Calculated properties

compound & symmetry & theory & result \\
\hline
Cd$_{2}$La$_{2}$O$_{2}$PSb & #99 & r2SCAN & calculated smallest direct band-gap energy E$_{g}$,dir 1.21 eV; calculated band gap including spin-orbit coupling 1.06 eV \\
H$_{10}$Ra$_{4}$Sr & #166 & HSE06 & calculated smallest direct band-gap energy E$_{g}$,dir 2.87 eV; calculated band gap including spin-orbit coupling 2.06 eV; calculated lowest direct energy gap with spin–orbit effects 2.86 eV \\
BiScSe$_{3}$ & #11 & HSE06 & calculated smallest direct band-gap energy E$_{g}$,dir 1.90 eV; calculated band gap including spin-orbit coupling 0.84 eV; calculated lowest direct energy gap with spin–orbit effects 1.18 eV \\
EuGe$_{2}$K$_{3}$O$_{7}$ & #194 & r2SCAN & calculated smallest direct band-gap energy E$_{g}$,dir 0.70 eV \\
C$_{14}$H$_{15}$BrO$_{4}$S & #2 & HSE06 & calculated smallest direct band-gap energy E$_{g}$,dir 4.56 eV; calculated band gap including spin-orbit coupling 4.50 eV \\
Ir$_{5}$O$_{28}$Y$_{11}$ & #1 & HSE06 & calculated smallest direct band-gap energy E$_{g}$,dir 0.44 eV \\
Ga$_{2}$O$_{7}$Sb$_{2}$Tl$_{2}$ & #164 & HSE06 & calculated smallest direct band-gap energy E$_{g}$,dir 3.99 eV; calculated band gap including spin-orbit coupling 3.86 eV; calculated lowest direct energy gap with spin–orbit effects 3.93 eV \\
Br$_{6}$MoNa$_{2}$ & #148 & HSE06 & calculated smallest direct band-gap energy E$_{g}$,dir 1.41 eV \\